* Mg7Ni4V3O16 (space group P2/m): HSE06 calculated electronic band gap 1.79 eV
* Y₃O₄I (space group #123): HSE06 calculated electronic band gap 2.96 eV
* KTb₂I₇ (space group #12): r²SCAN+rVV10 (remark: 4f levels left out) calculated electronic band gap 2.34 eV
* Li3InGa2O6 (space group C2/m): HSE06 calculated electronic band gap 5.11 eV
* In₂Ta₄N₃ (space group #187): HSEsol calculated electronic band gap 0.00 eV
* Ti₁₅Mo₅N₁₉ (space group #83): r2SCAN calculated electronic band gap 0.00 eV
* PdO2 (space group P-3m1): HSE06 calculated electronic band gap 2.43 eV
* BaSrSiS₄ (space group #62): HSE06 calculated electronic band gap 3.94 eV
* Ca₁₆Hf₁₅TeO₄₈ (space group #1): r2SCAN calculated electronic band gap 4.11 eV
* Ca2SiSe4 (space group Pnma): DD-r²SCANH with spin-orbit coupling calculated electronic band gap 4.16 eV
* IrGaGe (space group R-3m): PBEsol calculated electronic band gap 0.00 eV
* Sc₂O₂Se (space group #62): r2SCAN calculated electronic band gap 2.40 eV